Calculated properties

We ran DFT-HSE06 on Ba2Rh in Fm-3m (on the lattice of Sr2Rh) (remark: without LO-TO splitting) and found that its highest optical phonon frequency at Γ is 89 cm^-1.

We ran MACE-MPA-0 (machine-learned potential) on Pb2ZrTiO6 in Cm (-3% biaxial strain in the (010) plane) (remark: doubtful; without LO-TO splitting) and found that its highest optical phonon frequency at Γ is 765 cm^-1.

When YCo₂P₂ in No. 139 (-2.4% equibiaxial strain in (100), other strain components zero) is calculated with DFT-PBEsol (remark: without LO-TO splitting), the highest optical phonon frequency at Γ is 452 cm^-1.

When Pb₂Ag₂SeTeF₂ in No. 99 is calculated with DFT-PBEsol (remark: without LO-TO splitting), the highest optical phonon frequency at Γ is 236 cm^-1.